| Formula | Case | Theory | Remark | Result |
|---|---|---|---|---|
| adsorbate-free W(110) | band of the Si-C stretch of CH3 bonded to Si (one mode per cell) at the reacting site after the step SiMe3(NMe2) → SiMe3* + NMe2*, A_cell = 1.1 nm² | rev-vdW-DF2 | the product may have lower forms | average length of the stretching bonds 1.911 Å |
| interstitially incorporated Ge in amorphous WSi2 | initial guess: largest voids, structure relaxed, mean across sites | RPBE on r2SCAN geometries | the same calculation in r2SCAN missed its lab check; a learned potential made the glass; other atoms move most in some hops; single hops understate the barrier to diffusion | lowest barrier for a single hop 0.77 eV; saddle-point solution energy of the lowest-barrier hop vs. bulk Ge 1.88 eV |
| product complex of the gas-phase protolysis Ir(MeCp)(chd) + HBr → Ir(chd)Br + MeCpH | singlet; MeCpH: 1-methylcyclopentadiene, chd: 1,3-cyclohexadiene | ωB97X-D3(BJ) | - | S_rel (298 K, 1 bar, separated reactants as zero) -163.9 J/(mol K); Hirshfeld charge of the first reactant fragment 0.22 e |
| non-crystalline In–Ga–Zn oxide with [In]:[Ga]:[Zn] = 1:1:2 | O atom (neighbours Ga at 1.89 Å (which has 5 O), Zn at 2.05 Å (4 O), Zn at 2.15 Å (4 O), In at 2.16 Å (5 O)), melt-quench model no. 5, without defects, 1 eV smearing, energy calibration from the experimental ZnO peak position | r2SCAN with half a core hole | such values missed their lab check; a learned potential made the glass | oxygen K-edge photoabsorption onset (defined by σ reaching 0.25 Mb) 532.25 eV; E_centroid (O K-edge XAS, 528–548 eV) 538.47 eV; O K-edge XANES peak energy (peak 1 of 2) 534.5 eV; energy of the 2nd of 2 maxima in the oxygen K-edge X-ray absorption spectrum 539.1 eV |
| MFM capacitor at V = 0 (film: Pca21 Hf0.5Zr0.5O2 (001), both electrodes: W (110)) | film of 8 cation layers, cation-ordered alloy, lattice-matched bcc W, sharp interfaces and one domain, cubic fluorite as the P = 0 reference, first metal plane of the top electrode made of Ta, P up, toward the top interface | TASK on r2SCAN+rVV10 geometries | not checked against measurements | normal component of the electric field within the film (negative if directed against the polarisation) -0.7 MV/cm |
| otherwise H-covered Ge(001)-2×1 | reaction SiH3Cl(g) → SiH3* + Cl* (dissociative adsorption; SiH3 goes to the Ge atom and Cl to the Sn atom) at neighbouring atoms of two dimers in one row (bare Ge and bare Sn), 2.56 nm² cell | RPBE//r2SCAN+rVV10 | r2SCAN+rVV10 missed its lab check on barriers | surface reaction barrier from the adsorbed reactant, E_act 0.68 eV; energy of the transition state above the separated reactants 0.82 eV; activation energy for the back reaction 1.69 eV; overall barrier height, largest energy difference between any state and a later, higher one 0.82 eV |
| Al2O3(1-102) (α phase, clean surface) | etch step *Al + *OH + HCl(g) → *Al-Cl + H2O(g) (HCl turning OH into H2O; once the site has reacted with 1 HCl), 1.22 nm² slab model | rev-vdW-DF2//r2SCAN+rVV10 | not checked against measurements; a higher saddle may lie on the way; includes a rearrangement after desorption; the saddle covers only a later part of the step | max(E_later − E_earlier) over all pairs of states on the reaction pathway, desorption included 1.46 eV |
| H diffusion along the coincidence interface of Ir(111) with TiN(001) | surface cell ratio 16:11, misorientation 4.3°, ε1 = 3.6% and ε2 = 0.3% in TiN | DFT (PBEsol) | the same calculation in r2SCAN missed its lab check; an idealized interface | activation energy for migration of interstitial H along [-101] 0.30 eV; activation energy for migration of interstitial H along [1-21] 0.30 eV |
| reaction of Hf(CH3O)3F with HF to form Hf(CH3O)2F2 and CH3OH in the gas phase | - | ωB97X-D3(BJ) | - | ΔrS(298 K, 1 bar) 16.9 J/(mol K); change in zero-point energy on reaction 7.3 kJ/mol |
| host O atom near the interface of a-Al2O3 on a-In3GaZn2O8 | 2.0 Å into the amorphous Al2O3 from interface 1, total charge +1, reaction: O-H → H on another O, sought towards the channel's middle | r2SCAN meta-GGA | one path at one site in one model; only H's modes are counted; not checked against measurements | zero-point vibrational energy (ZPVE) correction to the forward barrier height, with H -0.097 eV; change in forward barrier height due to zero-point energy, deuterated -0.068 eV; ZPE(final state) − ZPE(initial state), H isotope 0.036 eV; zero-point vibrational energy (ZPVE) correction to the energy of reaction, deuterium case 0.025 eV |
| unmodified TiN (100) surface | ordered monolayer of C6H6O (R-OH → RO* + ½ H2, R = phenyl), 4.48 molecules/nm², 2 per cell | optB88-vdW on rev-vdW-DF2 geometries | not checked against measurements | per-molecule reaction energy ΔEr (from the uncoated surface and gaseous reactant, ΔEr < 0 favorable) -1.86 eV |
| second transition state (TS2) of Ta–N bond cleavage by HF in water, TaO(OH)2–NHTaO(OH)2 cluster model of the oxidised tantalum nitride surface | 3 further explicit waters, etchant at 1 mol/L, a path on which the metal first binds the new group; at this point: Ta-N breaks and H transfer | B3LYP-D4/C-PCM | - | d(Ta–N) for the bond to the leaving group 3.157 Å; modulus of the imaginary frequency ωi 41 1/cm |